Calculated properties

* Cu2HgSiTeS3 in Cm, interstitial Mg: r2SCAN, against HSE06's band edges donor transition level below the conduction band minimum 0.32 eV, min(E_T − E_V, E_C − E_T) for the deepest defect level 0.32 eV
* CdZnGe2P4 in I-4, interstitial P: r2SCAN, against HSE06's band edges donor transition level below the conduction band minimum 0.74 eV, acceptor level above the VBM 1.14 eV, min(E_T − E_V, E_C − E_T) for the deepest defect level 0.74 eV
* MgHg2S3 in Imm2, substitutional As impurity at the S site: r2SCAN+rVV10, against HSE06's band edges donor transition level below the conduction band minimum 0.86 eV, acceptor level above the VBM 0.68 eV, min(E_T − E_V, E_C − E_T) for the deepest defect level 0.68 eV
* In3Ga5O12 in Ia-3d, interstitial P: a hydrogen-like model (on r2SCAN's band mass) (remark: a hydrogen-like estimate) donor transition level below the conduction band minimum 0.01 eV